gas-phase dissociative electron attachment e⁻ + ScEt2(OH) → ScEt(OH)⁻ + C2H5 by ωB97M-V//ωB97X-D3(BJ) (remark: not checked against measurements) -> thermochemical threshold at 0 K 2.13 eV
hafnium in place of an nickel atom in amorphous Ni$_{50}$Zr$_{50}$, site average by PBEsol on r2SCAN geometries (remark: not checked against measurements; a learned potential made the glass; some hops differ from the host atom's; only 1 site gave a value; sites were chosen for an easy hop of the host's atom) -> attractive interaction energy with a neighbouring Ni vacancy (negative if repulsive) 0.04 eV
non-crystalline Ga-Zn oxide of metal composition Ga:Zn = 1:5, O atom (bonded to 4 Zn; 2.52 Å from the defect) at an O vacancy (charge +2; the missing O was bonded to 1 Ga and 2 Zn; nearest metals Zn at 1.8 Å, Zn at 1.8 Å, Ga at 2.9 Å, Zn at 3.1 Å and Zn at 3.5 Å) by HSE06 on r2SCAN geometries (remark: such values missed their lab check; a learned potential made the glass) -> ¹⁷O QCC (C_Q) 4.30 MHz
4H-CSi, Ga-for-Si substitution complexed with a vanadium-for-Si substitution, 4H polytype, charge -1, spin 1/2, on the hexagonal site of Si and the quasi-cubic site of Si, about Cs symmetry, nucleus: V with 4 C at 1.92 to 1.98 Å, part of the defect and with the most spin by HSE (remark: transition-metal guests' couplings missed their lab check; the orbital term is left out, and may be large) -> smallest-magnitude principal value of the ⁵¹V hyperfine tensor 28.5 MHz, principal ⁵¹V hyperfine coupling constant of intermediate magnitude 30.1 MHz, largest-magnitude principal value of the ⁵¹V hyperfine tensor -252 MHz, core-polarization contribution to the isotropic ⁵¹V hyperfine coupling constant -252 MHz
reaction Rh(CH2CHCHCH2)(Cp)* + O* → Rh(cyclo[CCHCHCHCH])(CH2CHCHCH2)* + OH* on Rh(100) by harmonic transition-state theory on rev-vdW-DF2 (remark: this method missed its lab check on barriers; an adsorbate's ring lies on the surface, and has nearly left its metal; a lower path, on which other bonds change too, may exist) -> log10(k$_f$/s⁻¹) at 200 °C, per site at unit coverages -4.4, log10(k$_f$/s⁻¹) at 300 °C, per site at unit coverages -1.5, log10(k$_f$/s⁻¹) at 400 °C, per site at unit coverages 0.6, log10 of the reverse rate constant in s⁻¹ at 300 °C, per site at unit coverages -7.1
adsorbate-free Mo(110), surface Mo atom (bonded to 10 Mo, and to C of the adsorbate; level with the adsorbate-free surface's top heavy atom; one of 2 alike) beside intact adsorbed SiPh(OMe)3, coverage 0.65 × 10¹⁴ cm⁻² by r2SCAN ΔSCF on r2SCAN+rVV10 geometries (remark: its lab check passed, but had no case like this) -> BE(Mo 3d5/2) relative to the Fermi edge with single-line experimental calibration 227.69 eV, XPS chemical shift of Mo 3d5/2 from the substrate component -0.21 eV, Mo 3d5/2 CLS in the initial-state approximation, relative to the substrate peak -0.10 eV, final-state relaxation term in BE(Mo 3d5/2) − BE(substrate Mo 3d5/2) -0.11 eV
MgZnO2 (Pmc21) with Sb on 6.25% of the Mg sites (1.3×10²¹ cm⁻³), ordered alloy, periodic array of neutral dopants, at the undoped r2SCAN lattice, site symmetry m by r²SCAN (remark: not checked against measurements; another form is close in energy, and other methods may prefer it) -> spin-orbit-induced change in the band-filling energy E$_F$ − E$_c$ of the undoped host at equivalent rigid-band electron doping 0.000 eV
Ru(0001) with one top-layer Ru atom replaced by Nb by RPBE on rescaled rev-vdW-DF2 geometries (remark: the same calculation in rev-vdW-DF2 missed its lab check on pure metals) -> formation energy of substitutional Nb on the Ru site (referenced to the elemental solids) -0.85 eV, solute segregation energy (zero at the corresponding site 4.2 Å deep, negative where this site is more stable) -0.36 eV
gas-phase ligand exchange ScCp2Cl + Al(CH3)3 → Sc(CH3)Cp2 + Al(CH3)2Cl by collision-limit rate theory on r2SCAN-D4//ωB97X-D3(BJ) (remark: not checked against measurements; no saddle was found, and the real rate may be far lower) -> base-10 logarithm of an upper limit to the limiting high-pressure rate constant k$_∞$ in cm³ molecule⁻¹ s⁻¹ at 100 °C -18.2, base-10 logarithm of an upper limit to the limiting high-pressure rate constant k$_∞$ in cm³ molecule⁻¹ s⁻¹ at 200 °C -16.2, base-10 logarithm of an upper limit to the limiting high-pressure rate constant k$_∞$ in cm³ molecule⁻¹ s⁻¹ at 300 °C -14.9, base-10 logarithm of an upper limit to the limiting high-pressure rate constant k$_∞$ in cm³ molecule⁻¹ s⁻¹ at 400 °C -14.0
gas-phase protolysis Pt(CH3)3Cp + CH3C(O)OH → Pt(CH3C(O)O)(CH3)2Cp + CH4 by transition-state theory with Eckart tunneling on ωB97M-V//ωB97X-D3(BJ) (remark: this method missed its lab check on rates) -> log10 of the per-collision reaction probability at 100 °C in the high-pressure limit -23.4, log10 of the per-collision reaction probability at 200 °C in the high-pressure limit -19.9, log10 of the per-collision reaction probability at 300 °C in the high-pressure limit -17.6, log10 of the per-collision reaction probability at 400 °C in the high-pressure limit -15.9
AsTa in I4$_1$md, No. 109, self-supporting film (orientation (001), thickness 0.59 nm), asymmetric slab of 4 atomic layers, ordered O adlayer (8.4 atoms/nm²) on the Ta-terminated top surface, 300 K, transport along the lower-conductivity in-plane <100> direction by PBEsol on rescaled r2SCAN geometries (remark: not checked against measurements) -> G$_{ball}$/W 2.95 G₀/nm, ballistic conductance per unit cross-sectional area 0.392 ×10¹⁵ S/m², ballistic conductance per unit area relative to bulk 9.68, electrical conductivity normalized to the bulk value for the same constant relaxation time 8.27, ballistic conductance normalized to the clean-film value in the same crystallographic direction 0.603
wurtzite GaN in P6$_3$mc, No. 186, $\mathrm{Cd_{Ga}}$–$\mathrm{Cd_{Ga}}$, M$_{tot}$ = 2 μ_B at q = 0, M$_{tot}$ = 1 μ_B at q = -1 by DD-r2SCAN -> acceptor ionization energy (0/1-) 0.60 eV, (0/1-) charge transition level below the CBM 3.09 eV
non-crystalline In-Zn oxide of metal composition In:Zn = 2:1, Zn atom (neighbours O at 1.88, 1.91, 2.03 and 2.17 Å; nearest metal In at 3.05 Å; 3.6 Å from the defect) at an O vacancy (charge +2; the missing O was bonded to 3 In; nearest metals In at 2.1 Å, In at 2.5 Å, In at 2.8 Å, Zn at 3.0 Å and Zn at 3.3 Å) by HSE06 on r2SCAN geometries (remark: such values missed their lab check; a learned potential made the glass; includes a lasting rearrangement of the glass; the sign means little, as η is near 1) -> ⁶⁷Zn quadrupolar coupling constant C_Q 27.7 MHz, η$_Q$ 0.95
a-In–Ga–Zn–O with cation ratio In:Ga:Zn = 1:3:6, In atom (with a share of the trapped electrons; neighbours O at 2.07, 2.18, 2.27 and 2.44 Å; nearest metal Ga at 2.59 Å; 2.16 Å from the defect) at an O vacancy holding one H (charge -1; as H on metal; the missing O was bonded to 1 In, 1 Ga and 2 Zn; nearest metals Zn at 1.9 Å, Zn at 2.0 Å, Ga at 2.0 Å, In at 2.2 Å and Zn at 2.8 Å) by LAK ΔSCF on r2SCAN geometries (remark: not checked against measurements; a learned potential made the glass; it may ionize in a larger cell; metals trap two of the electrons, and in HSE06 such forms are almost never as stable as charge +1; without the cell's charged background, about 0.2 eV higher per unit of positive charge) -> In 3d chemical shift in binding energy, referenced to the average of all In sites in the defect-free film -0.66 eV
wz-AlN:Sr,Sn with 12.5% Sr and 12.5% Sn as percentages of all cation sites, unstressed, one Al$_{36}$Sr$_6$Sn$_6$N$_{48}$ SQS, uniform polarity inversion across the flat-layer hexagonal state by GGA-PBEsol (remark: not checked against measurements) -> ferroelectric switching barrier 236.5 meV per formula unit, ΔE between final and initial polarization states, E$_{final}$ − E$_{initial}$, with dopants kept on their original sites -13.7 meV per formula unit, ferroelectric polarization P$_s$ along c, half of the total reversal 2P_s 121.5 μC/cm²
MgAl2O4 spinel in Fd-3m, interstitial Ti by HSE -> d$_{NN}$(Ti–O) at q = +4 1.85 angstrom, d$_{NN}$(Ti–O) at q = +3 2.01 angstrom, d$_{NN}$(Ti–O) at q = +2 2.10 angstrom, d$_{NN}$(Ti–O) at q = +1 2.07 angstrom, d$_{NN}$(Ti–O) at q = 0 1.86 angstrom
otherwise H-saturated Si(001)(2×1), reaction H2S(g) → SH* + H* (dissociative adsorption) at neighbouring atoms of two dimers in one row (bare Si and bare Si), lateral cell area of 2.36 nm² by r2SCAN+rVV10 -> S-Si internuclear distance across the new bond in the optimized product structure 2.16 angstrom, H-Si internuclear distance across the new bond in the optimized product structure 1.49 angstrom
amorphous Si3N4 with 4.3 NH2 and 4.3 NH per nm², reaction N-H* + InMe3 → N-InMe2* + CH4 (first ligand exchange), lateral cell size 1.16 nm² by transition-state theory on HSE06-D3(BJ)//r2SCAN+rVV10 (remark: r2SCAN+rVV10 missed its lab check on barriers; its edge-sharing tetrahedra may be unusually reactive; one patch of a glass that a learned potential made) -> log10 of the reaction rate per free site (s⁻¹) from the gas phase at 1 Torr and 300 °C 2.0, log10 of the reaction rate per free site (s⁻¹) from the gas phase at 1 Torr and 400 °C 1.8, log10 surface reaction rate constant (s⁻¹, from the adsorbed state, 100 °C) -2.2, log10 surface reaction rate constant (s⁻¹, from the adsorbed state, 200 °C) 1.1, log10 surface reaction rate constant (s⁻¹, from the adsorbed state, 300 °C) 3.2, log10 surface reaction rate constant (s⁻¹, from the adsorbed state, 400 °C) 4.7
polar orthorhombic (Pca21) Hf0.5Zr0.5O2 with Si on 3.12% of the cation sites and Ce on 3.12% of the cation sites, stress-free, one quasi-random Hf15Zr15SiCeO64 cell, single domain, axis 1 the long one and 3 along the polarization as counted from fluorite by r2SCAN+rVV10 (remark: not checked against measurements) -> elastic stiffness coefficient c44 (Voigt notation) 89 GPa, elastic stiffness coefficient c55 (Voigt notation) 89 GPa, elastic stiffness coefficient c66 (Voigt notation) 124 GPa
AsGaIn≡As• near Al$_2$O$_3$ on As-terminated In$_{0.5}$Ga$_{0.5}$As(001), 1.4 Å into the In0.5Ga0.5As from interface 2, the lower As-terminated (001) face of In0.5Ga0.5As against Al2O3, total charge 0, reaction: among the atoms of As• + H2S, a step that forms As-S by HSE (remark: one path at one site in one model; a more direct path may be much lower; a doubtful saddle; no saddle lies above both ends; not checked against measurements) -> TS energy referenced to the separated reactants, neutral dangling bond and gas-phase H$_2$S 0.07 eV
bare Al(111), C atom (in C6H5CoO; bonded to H, 2 C and Co; one of 5 alike) of the adsorbed product of the step CoCp(CO)2 → Co(C5H5)(CO)* + CO*, coverage 0.91 per nm² by r2SCAN on r2SCAN+rVV10 geometries (remark: the product may have lower forms) -> ground-state Bader charge of C -0.16 e, CLS_max − CLS_min for C 1s over like atoms (initial state) 0.13 eV
polar Pca2_1 Hf$_{0.5}$Zr$_{0.5}$O$_2$(001) slab between two RuAl(110) electrodes held at the same potential, 8 cation planes, ordered alloy, CsCl-type RuAl matched to film, abrupt, single domain, P from cubic fluorite, O added at 1/2 per outermost cation at the top interface, polarized away from the top interface by PBEsol with a finer k-mesh on r2SCAN+rVV10 geometries (remark: the same calculation in HSE06 missed its lab check) -> Schottky barrier for electrons Φ$_{Bn}$ (P away from the contact) 1.40 eV, electron Schottky barrier height with polarization pointing toward the interface 1.45 eV, depth of the valence-band maximum below the electrode Fermi level (P away from the interface) 2.65 eV, hole barrier height for polarization directed toward the interface 2.60 eV
IrSi in Pnma, No. 62, Ar diffusing interstitially, on the way Ar takes a site of Si and pushes that atom out, at the highest saddle for diffusion in three dimensions, Ar next to 5 Ir and 4 Si, host Si/Ir displaced off the lattice sites by r²SCAN -> smallest ħω of the three localized Ar modes in a rigid host lattice 23 meV, ħω_2 of Ar in the frozen host (ω$_1$ ≤ ω$_2$ ≤ ω$_3$) 26 meV, ħω_max of the three Ar modes (fixed host) 40 meV
α-cristobalite SiO$_2$(101) with 4.9 Si–H per nm², one impact of a neutral 25 eV Ar atom, at the instant of maximum force on the projectile, normal incidence onto a 0 K slab, aimed 0.1 Å from the highest Si, flight line 0.68 Å from H (1.3 Å above the top) and 0.10 Å from Si (at the top) by HSE06 on r2SCAN geometries (remark: not checked against measurements; one trajectory, not a mean) -> potential energy referenced to the undisturbed surface and a distant projectile 13.61 eV